Simulation summary

wurtzite Al$_{0.75}$Sc$_{0.25}$N containing 8.33 at.% yttrium relative to total cations (biaxially strained (+1%) (0001) film, single Al$_{32}$Sc$_{12}$Y$_4$N$_{48}$ SQS, coherent polarization reversal through the layered hexagonal phase) was studied in r2SCAN+rVV10 (remark: this method missed its lab check; real films switch at far lower fields), where its intrinsic coercive field from the path's steepest slope (forward) equals 21.7 MV/cm and its intrinsic coercive field from the path's steepest slope (backward) equals 20.2 MV/cm.